First-principles data

| Formula | System | Method | Remark | Result |
|---|---|---|---|---|
| amorphous In-Ga-Zn-O (In:Ga:Zn = 1:3:2) | O atom (neighbours Ga at 1.87 Å (which has 4 O), Ga at 1.92 Å (3 O), In at 2.09 Å (5 O); 2.3 Å from the defect) at an O vacancy (charge 0; the missing O was bonded to 1 In, 1 Ga and 1 Zn; nearest metals Ga at 1.4 Å, Zn at 1.6 Å, In at 2.4 Å, Ga at 3.1 Å and In at 3.4 Å), smeared by 1 eV, energy axis anchored to the peak position measured for ZnO | r2SCAN with a full core hole | not checked against measurements; a learned potential made the glass | O K-edge absorption cross section at the 1st of 3 peaks 1.07 Mb; O K-edge absorption cross section at the 2nd of 3 peaks 0.74 Mb; oxygen K-edge X-ray absorption cross section at peak 3 of 3 0.43 Mb |
| α-cristobalite SiO2(101) surface with 4.9 single silanol groups per nm² | band of the O-H stretch of OH bonded to Si (2 modes per cell) at the reacting site before the step O-H* + Si(nPr)Cl3 → O-SiCl3* + C3H8, cell area 1.6 nm² | r2SCAN+rVV10 | such values missed their lab check in r2SCAN+rVV10 | intensity-weighted ⟨ν̃_harm⟩ 3773 cm⁻¹; anharmonic wavenumber ν̃_anh (Morse approximation) 3582 cm⁻¹; vibrational wavenumber in the harmonic approximation with hydrogen exchanged for deuterium 2747 cm⁻¹ |
| bare Cu(111) surface | reaction [C2H3O2]* + MoCl5 → Cl* + [C2H3O2]MoCl4* at a full inhibitor layer of acetic acid (bound by AcOH → C2H3O2* + ½ H2; 6.7 per nm²), 1.48 nm² supercell | optB88-vdW//r2SCAN+rVV10 | not checked against measurements; a higher saddle may lie on the way; an unconfirmed saddle | transition-state energy relative to the separated reactants 0.03 eV |
| isolated neutral Kr–Rb atom pair | pair energy minus the sum of the isolated-atom energies, lowest state found | scalar-relativistic r2SCAN | not checked against measurements | energy relative to the separated atoms at R = 3.5 Å 0.067 eV; energy relative to the separated atoms at R = 3.75 Å 0.035 eV |